First-principles data

Within r²SCAN+rVV10, SiMe3(NMe2) adsorbed on fluorinated bixbyite Y2O3(111), with 9.3 F per nm² (coverage 0.52 × 10¹⁴ cm⁻², molecular state) (remark: one of several forms of this termination) is found to have a min. d(N–Y), adsorbate N to surface Y of 2.71 Å, a largest Δd(Si-N) on adsorption of 0.066 Å and a largest Δd(C-N) on adsorption of 0.033 Å.